Relaxed structures from a DFT study of interstitial H at the Al core of the 30° Shockley partial in AlAs (F-43m)

They can include metastable forms and reference structures, such as a clean host or a free molecule. Learned potentials proposed many of the starting structures, and made any amorphous part.

The defect in the perfect supercell (Al288As288H, charge +1), relaxed in r2SCAN:
577
Lattice="20.8685 -19.675 0 20.8685 19.675 0 0 0 16.0646" pbc="T T T"
As 20.87 -17.214 0
Al 23.189 -16.395 0
As 16.231 -13.936 0
As 23.187 -13.936 0
Al 18.55 -13.116 0
Al 25.505 -13.118 0
As 11.594 -10.657 0
As 18.549 -10.658 0
As 25.505 -10.657 -0.001
Al 13.913 -9.837 0
Al 20.867 -9.838 -0.001
Al 27.821 -9.839 0.001
As 13.912 -7.379 0
As 20.866 -7.379 -0.001
Al 9.277 -6.558 0
Al 16.23 -6.559 0
Al 23.181 -6.557 -0.001
Al 30.121 -6.533 0.012
As 9.276 -4.099 0
As 16.23 -4.1 0
As 23.183 -4.099 -0.001
As 37.1 -4.087 0
Al 4.642 -3.278 0.001
Al 11.594 -3.281 0
Al 18.548 -3.281 0
Al 25.498 -3.275 -0.002
Al 32.431 -3.266 0.012
As 4.638 -0.819 0
As 11.594 -0.821 0
As 18.549 -0.822 0
As 25.503 -0.818 -0.001
As 39.421 -0.814 0
Al 0.006 0.004 0
Al 6.958 -0.002 0
Al 13.912 -0.005 0
Al 20.867 -0.001 0
Al 27.818 0.006 -0.001
Al 34.782 0.004 0.001
As 6.955 2.458 0
As 13.913 2.457 0.001
As 20.869 2.458 0.001
As 27.823 2.463 -0.001
As 34.781 2.46 -0.001
Al 9.274 3.273 0
Al 16.232 3.271 0.001
Al 23.187 3.279 0.001
Al 30.14 3.285 0
Al 37.1 3.281 0
As 9.271 5.735 0
As 16.233 5.734 0.002
As 23.188 5.738 0.002
As 30.143 5.742 0
Al 11.589 6.542 0
Al 18.554 6.55 0.003
Al 25.507 6.559 0.001
Al 32.462 6.56 0
As 11.583 9.013 0
As 18.557 9.013 0.004
As 25.508 9.018 0.002
Al 13.93 9.7 0.031
Al 20.879 9.836 0.003
Al 27.827 9.839 0.001
As 20.874 12.297 0.002
As 27.827 12.297 0.001
Al 16.367 13.146 0.031
Al 23.196 13.118 0.001
As 23.19 15.577 0.001
Al 18.564 16.406 0
As 14.104 12.162 0.327
Al 19.711 -16.394 2.008
As 19.709 -13.936 2.008
As 26.664 -13.937 2.008
Al 15.072 -13.115 2.008
Al 22.027 -13.117 2.008
As 15.072 -10.657 2.008
As 22.027 -10.658 2.007
As 28.982 -10.659 2.008
Al 10.435 -9.837 2.008
Al 17.39 -9.838 2.008
Al 24.344 -9.838 2.007
As 10.435 -7.378 2.008
As 17.389 -7.379 2.008
As 24.343 -7.378 2.006
As 31.29 -7.382 2.004
Al 12.753 -6.559 2.008
Al 19.706 -6.559 2.007
Al 26.656 -6.555 2.008
As 5.798 -4.098 2.009
As 12.753 -4.1 2.008
As 19.707 -4.1 2.007
As 26.658 -4.097 2.006
As 33.621 -4.085 2.004
Al 8.118 -3.28 2.008
Al 15.071 -3.282 2.008
Al 22.023 -3.279 2.007
Al 28.969 -3.269 2.014
Al 35.947 -3.27 2.017
As 1.162 -0.818 2.009
As 8.116 -0.82 2.008
As 15.071 -0.822 2.008
As 22.026 -0.82 2.008
As 28.98 -0.814 2.006
As 35.941 -0.817 2.008
Al 3.482 0.001 2.008
Al 10.435 -0.004 2.008
Al 17.39 -0.004 2.008
Al 24.342 0.002 2.007
Al 31.297 0.008 2.008
Al 38.263 0.005 2.01
As 3.479 2.46 2.008
As 10.433 2.457 2.009
As 17.391 2.456 2.009
As 24.345 2.461 2.008
As 31.302 2.463 2.006
As 38.259 2.461 2.008
Al 5.797 3.278 2.008
Al 12.752 3.271 2.009
Al 19.71 3.275 2.01
Al 26.663 3.282 2.008
Al 33.621 3.282 2.008
As 12.753 5.734 2.01
As 19.712 5.736 2.012
As 26.665 5.74 2.009
As 33.622 5.74 2.008
Al 15.081 6.52 2.024
Al 8.113 6.553 2.01
Al 22.031 6.557 2.01
Al 28.984 6.561 2.008
As 22.032 9.017 2.012
As 28.985 9.019 2.009
Al 10.428 9.829 2.017
Al 17.415 9.821 2.02
Al 24.352 9.838 2.01
As 24.351 12.297 2.01
Al 19.748 13.121 2.025
Al 26.67 13.118 2.009
As 19.713 15.578 2.01
Al 22.036 16.4 2.009
Al 33.576 -6.525 2.127
As 15.097 8.982 2.051
As 17.433 12.285 2.051
As 20.869 -17.214 4.016
Al 23.188 -16.395 4.016
As 16.231 -13.935 4.016
As 23.187 -13.936 4.016
Al 18.55 -13.116 4.016
Al 25.504 -13.118 4.016
As 11.594 -10.657 4.016
As 18.549 -10.657 4.016
As 25.504 -10.658 4.015
Al 13.912 -9.837 4.016
Al 20.867 -9.838 4.015
Al 27.819 -9.839 4.017
As 13.912 -7.379 4.016
As 20.866 -7.379 4.015
As 27.817 -7.379 4.014
Al 9.277 -6.558 4.017
Al 16.23 -6.559 4.016
Al 23.182 -6.557 4.014
Al 30.128 -6.553 4.019
As 9.276 -4.099 4.016
As 16.23 -4.1 4.016
As 23.183 -4.099 4.015
As 30.139 -4.096 4.013
As 37.104 -4.095 4.019
Al 4.642 -3.277 4.017
Al 11.594 -3.281 4.016
Al 18.548 -3.281 4.016
Al 25.498 -3.276 4.015
Al 32.452 -3.266 4.019
As 4.639 -0.819 4.016
As 11.593 -0.822 4.016
As 18.549 -0.822 4.016
As 25.503 -0.818 4.015
As 32.461 -0.812 4.014
As 39.42 -0.817 4.017
Al 0.004 0.003 4.017
Al 6.958 -0.001 4.016
Al 13.912 -0.005 4.017
Al 20.866 -0.001 4.016
Al 27.818 0.006 4.015
Al 34.781 0.006 4.017
As 6.956 2.459 4.016
As 13.912 2.456 4.017
As 20.868 2.459 4.018
As 27.823 2.463 4.015
As 34.781 2.462 4.015
Al 9.274 3.275 4.017
Al 16.234 3.263 4.022
Al 23.186 3.28 4.017
Al 30.141 3.284 4.015
Al 37.1 3.282 4.016
As 9.274 5.736 4.017
As 16.24 5.722 4.031
As 23.188 5.739 4.018
As 30.143 5.741 4.016
Al 11.592 6.549 4.019
Al 18.557 6.549 4.023
Al 25.507 6.56 4.017
Al 32.462 6.56 4.016
As 11.592 9.013 4.019
As 18.561 9.01 4.03
As 25.508 9.019 4.018
Al 13.909 9.82 4.038
Al 20.881 9.834 4.023
Al 27.827 9.839 4.017
As 20.888 12.294 4.031
As 27.826 12.298 4.017
Al 16.247 13.126 4.038
Al 23.204 13.119 4.023
As 23.191 15.577 4.017
Al 18.559 16.401 4.019
As 13.929 12.285 4.057
Al 19.71 -16.394 6.024
As 19.709 -13.936 6.024
As 26.664 -13.937 6.024
Al 15.072 -13.115 6.024
Al 22.027 -13.117 6.024
As 15.072 -10.657 6.024
As 22.026 -10.658 6.023
As 28.981 -10.659 6.023
Al 10.435 -9.836 6.024
Al 17.39 -9.838 6.024
Al 24.342 -9.838 6.022
Al 31.296 -9.839 6.025
As 10.435 -7.378 6.025
As 17.388 -7.379 6.023
As 24.341 -7.378 6.022
As 31.299 -7.378 6.019
Al 12.754 -6.559 6.024
Al 19.705 -6.559 6.022
Al 26.655 -6.555 6.021
Al 33.612 -6.551 6.039
As 5.799 -4.098 6.025
As 12.753 -4.1 6.024
As 19.707 -4.1 6.023
As 26.66 -4.097 6.021
As 33.62 -4.095 6.019
Al 8.118 -3.28 6.025
Al 15.071 -3.282 6.024
Al 22.023 -3.279 6.023
Al 28.975 -3.272 6.021
Al 35.94 -3.272 6.025
As 1.161 -0.819 6.024
As 8.116 -0.82 6.024
As 15.072 -0.822 6.024
As 22.026 -0.82 6.024
As 28.981 -0.816 6.021
As 35.941 -0.816 6.023
Al 3.481 0.001 6.024
Al 10.435 -0.003 6.024
Al 17.391 -0.007 6.026
Al 24.342 0.003 6.022
Al 31.297 0.009 6.021
Al 38.261 0.005 6.024
As 3.478 2.46 6.024
As 10.434 2.457 6.024
As 17.393 2.452 6.03
As 24.345 2.461 6.024
As 31.301 2.465 6.022
As 38.26 2.461 6.024
Al 5.797 3.278 6.024
Al 12.753 3.273 6.025
Al 19.71 3.274 6.027
Al 26.663 3.283 6.023
Al 33.62 3.284 6.023
As 12.754 5.735 6.026
As 19.713 5.735 6.031
As 26.665 5.741 6.025
As 33.621 5.741 6.024
Al 15.073 6.546 6.031
Al 8.113 6.555 6.024
Al 22.032 6.556 6.028
Al 28.984 6.562 6.023
As 15.078 9.009 6.037
As 22.033 9.016 6.031
As 28.985 9.02 6.025
Al 17.397 9.833 6.033
Al 24.352 9.838 6.028
As 17.401 12.294 6.037
As 24.355 12.297 6.03
Al 19.721 13.119 6.031
Al 26.672 13.118 6.027
As 19.713 15.577 6.026
Al 22.034 16.398 6.025
As 20.869 -17.215 8.032
Al 23.188 -16.395 8.032
As 16.231 -13.935 8.032
As 23.186 -13.937 8.032
Al 18.55 -13.116 8.032
Al 25.504 -13.118 8.031
As 11.594 -10.656 8.032
As 18.549 -10.657 8.032
As 25.502 -10.658 8.03
Al 13.913 -9.837 8.032
Al 20.866 -9.838 8.031
Al 27.817 -9.838 8.028
As 13.912 -7.378 8.032
As 20.863 -7.379 8.03
As 27.817 -7.378 8.027
Al 9.278 -6.558 8.033
Al 16.23 -6.559 8.032
Al 23.178 -6.557 8.027
Al 30.129 -6.553 8.021
As 9.276 -4.099 8.033
As 16.23 -4.1 8.032
As 23.183 -4.098 8.03
As 30.138 -4.095 8.026
As 37.102 -4.096 8.029
Al 4.642 -3.278 8.033
Al 11.595 -3.281 8.033
Al 18.548 -3.282 8.032
Al 25.498 -3.275 8.027
Al 32.453 -3.267 8.021
As 4.638 -0.82 8.032
As 11.594 -0.821 8.033
As 18.55 -0.823 8.034
As 25.502 -0.817 8.03
As 32.46 -0.812 8.027
As 39.42 -0.817 8.031
Al 0.004 0.003 8.032
Al 6.958 -0.001 8.032
Al 13.912 -0.004 8.033
Al 20.867 -0.002 8.033
Al 27.818 0.006 8.027
Al 34.779 0.008 8.028
As 6.956 2.458 8.032
As 13.913 2.456 8.033
As 20.869 2.458 8.035
As 27.823 2.463 8.03
As 34.781 2.464 8.031
Al 9.274 3.275 8.032
Al 16.232 3.272 8.035
Al 23.187 3.279 8.033
Al 30.139 3.288 8.028
Al 37.1 3.283 8.031
As 9.274 5.736 8.031
As 16.234 5.734 8.038
As 23.189 5.738 8.035
As 30.143 5.744 8.031
Al 11.591 6.552 8.031
Al 18.553 6.554 8.037
Al 25.508 6.559 8.034
Al 32.462 6.561 8.032
As 11.592 9.015 8.029
As 18.553 9.016 8.04
As 25.509 9.018 8.035
Al 13.91 9.829 8.037
Al 20.874 9.836 8.037
Al 27.828 9.839 8.034
As 13.922 12.29 8.021
As 20.874 12.296 8.038
As 27.828 12.297 8.035
Al 16.239 13.122 8.037
Al 23.195 13.118 8.036
As 23.19 15.577 8.033
Al 18.555 16.401 8.032
Al 19.711 -16.394 10.04
As 19.709 -13.936 10.04
As 26.663 -13.937 10.039
Al 15.072 -13.115 10.04
Al 22.027 -13.117 10.04
As 15.072 -10.657 10.04
As 22.025 -10.658 10.04
As 28.978 -10.659 10.036
Al 10.436 -9.837 10.041
Al 17.39 -9.837 10.04
Al 24.342 -9.838 10.038
Al 31.291 -9.84 10.027
As 10.436 -7.378 10.041
As 17.389 -7.379 10.04
As 24.335 -7.379 10.035
As 31.294 -7.377 10.03
Al 12.754 -6.559 10.041
Al 19.706 -6.559 10.04
Al 26.645 -6.554 10.026
Al 33.608 -6.548 9.989
As 5.798 -4.099 10.041
As 12.753 -4.1 10.041
As 19.707 -4.101 10.04
As 26.657 -4.096 10.035
As 33.618 -4.091 10.03
Al 8.118 -3.28 10.041
Al 15.071 -3.281 10.04
Al 22.023 -3.279 10.039
Al 28.97 -3.269 10.028
Al 35.939 -3.267 10.027
As 1.161 -0.819 10.04
As 8.116 -0.82 10.04
As 15.072 -0.822 10.041
As 22.026 -0.82 10.04
As 28.979 -0.813 10.035
As 35.94 -0.813 10.037
Al 3.481 0.001 10.04
Al 10.435 -0.003 10.04
Al 17.39 -0.004 10.041
Al 24.343 0.002 10.039
Al 31.292 0.018 10.026
Al 38.262 0.005 10.038
As 3.478 2.459 10.04
As 10.434 2.457 10.04
As 17.392 2.456 10.042
As 24.346 2.46 10.041
As 31.3 2.471 10.036
As 38.259 2.462 10.04
Al 5.797 3.277 10.04
Al 12.753 3.272 10.04
Al 19.71 3.276 10.042
Al 26.663 3.282 10.039
Al 33.621 3.285 10.038
As 12.754 5.734 10.038
As 19.712 5.737 10.044
As 26.666 5.74 10.041
As 33.622 5.741 10.04
Al 15.072 6.55 10.043
Al 8.112 6.554 10.038
Al 22.031 6.557 10.043
Al 28.984 6.561 10.041
As 15.074 9.015 10.045
As 22.031 9.017 10.044
As 28.985 9.019 10.042
Al 17.395 9.834 10.046
Al 24.351 9.838 10.043
As 17.395 12.296 10.045
As 24.351 12.297 10.043
Al 19.718 13.119 10.043
Al 26.67 13.118 10.042
As 19.713 15.577 10.038
Al 22.034 16.398 10.04
As 20.869 -17.214 12.048
Al 23.188 -16.396 12.048
As 16.231 -13.934 12.048
As 23.186 -13.937 12.048
Al 18.55 -13.115 12.048
Al 25.503 -13.119 12.047
As 11.594 -10.657 12.049
As 18.549 -10.657 12.048
As 25.502 -10.659 12.047
Al 13.913 -9.837 12.049
Al 20.867 -9.838 12.048
Al 27.817 -9.843 12.043
As 13.913 -7.378 12.049
As 20.866 -7.379 12.048
As 27.793 -7.382 12.037
Al 9.277 -6.558 12.049
Al 16.23 -6.559 12.048
Al 23.181 -6.557 12.047
Al 30.089 -6.549 12.007
As 9.276 -4.099 12.049
As 16.23 -4.1 12.048
As 23.183 -4.099 12.047
As 30.133 -4.091 12.039
As 37.107 -4.086 12.034
Al 4.641 -3.278 12.049
Al 11.594 -3.281 12.049
Al 18.548 -3.281 12.048
Al 25.497 -3.275 12.044
Al 32.436 -3.23 12.008
As 4.638 -0.82 12.048
As 11.594 -0.821 12.048
As 18.549 -0.822 12.049
As 25.503 -0.818 12.047
As 32.455 -0.787 12.037
As 39.42 -0.815 12.047
Al 0.005 0.004 12.048
Al 6.957 -0.002 12.048
Al 13.912 -0.004 12.049
Al 20.867 -0.001 12.048
Al 27.818 0.007 12.044
Al 34.784 0.01 12.043
As 6.955 2.458 12.048
As 13.912 2.457 12.048
As 20.869 2.458 12.05
As 27.823 2.463 12.047
As 34.782 2.465 12.047
Al 9.273 3.273 12.048
Al 16.232 3.271 12.05
Al 23.187 3.279 12.049
Al 30.14 3.285 12.047
Al 37.101 3.284 12.047
As 9.271 5.735 12.047
As 16.235 5.733 12.049
As 30.143 5.742 12.049
Al 11.59 6.541 12.045
Al 25.507 6.559 12.049
Al 32.462 6.56 12.048
As 11.585 9.007 12.034
Al 13.896 9.809 12.045
Al 27.827 9.839 12.049
As 13.933 12.283 11.986
As 20.875 12.296 12.049
As 27.827 12.297 12.05
Al 16.253 13.141 12.046
Al 23.195 13.118 12.05
As 23.189 15.577 12.049
Al 18.565 16.405 12.045
As 23.189 5.738 12.05
Al 18.554 6.553 12.052
As 18.554 9.015 12.052
As 25.508 9.018 12.05
Al 20.876 9.836 12.052
Al 33.377 -6.385 13.643
As 31.229 -7.392 14.038
As 33.611 -4.024 14.038
Al 28.967 -3.267 14.046
Al 35.967 -3.268 14.04
Al 10.433 9.809 14.04
Al 19.711 -16.394 14.056
As 19.709 -13.936 14.056
As 26.663 -13.937 14.056
Al 15.072 -13.115 14.056
Al 22.027 -13.117 14.056
As 15.072 -10.657 14.057
As 22.027 -10.658 14.056
As 28.98 -10.658 14.055
Al 10.436 -9.837 14.057
Al 17.39 -9.838 14.056
Al 24.343 -9.838 14.056
As 10.435 -7.378 14.057
As 17.389 -7.379 14.056
As 24.341 -7.379 14.056
Al 12.754 -6.559 14.057
Al 19.706 -6.559 14.056
Al 26.653 -6.553 14.055
As 5.798 -4.098 14.057
As 12.753 -4.1 14.057
As 19.707 -4.1 14.056
As 26.657 -4.096 14.053
Al 8.118 -3.28 14.057
Al 15.071 -3.281 14.056
Al 22.024 -3.279 14.055
As 1.161 -0.818 14.056
As 8.116 -0.82 14.057
As 15.072 -0.822 14.057
As 22.026 -0.82 14.056
As 28.979 -0.813 14.053
As 35.94 -0.816 14.055
Al 3.481 0.001 14.056
Al 10.435 -0.003 14.056
Al 17.39 -0.004 14.057
Al 24.343 0.002 14.055
Al 31.294 0.01 14.055
Al 38.264 0.006 14.055
As 3.478 2.46 14.056
As 10.434 2.457 14.056
As 17.392 2.456 14.057
As 24.346 2.46 14.057
As 31.301 2.465 14.056
As 38.259 2.462 14.056
Al 5.797 3.277 14.056
Al 12.753 3.271 14.057
Al 19.71 3.275 14.058
Al 26.663 3.282 14.056
Al 33.621 3.283 14.056
As 12.752 5.735 14.056
As 19.712 5.736 14.059
As 26.666 5.74 14.057
As 33.622 5.74 14.057
Al 15.074 6.541 14.055
Al 8.112 6.552 14.055
Al 22.031 6.557 14.059
Al 28.984 6.561 14.057
As 15.079 9.012 14.05
As 22.032 9.017 14.059
As 28.985 9.019 14.057
Al 17.404 9.828 14.062
Al 24.352 9.838 14.058
As 17.398 12.292 14.05
As 24.35 12.297 14.058
Al 19.726 13.121 14.055
Al 26.67 13.118 14.057
As 19.712 15.578 14.056
Al 22.036 16.399 14.057
H 34.267 -7.013 15.115
As 27.819 -7.378 16.062
As 30.125 -4.086 16.06
As 32.46 -0.814 16.062
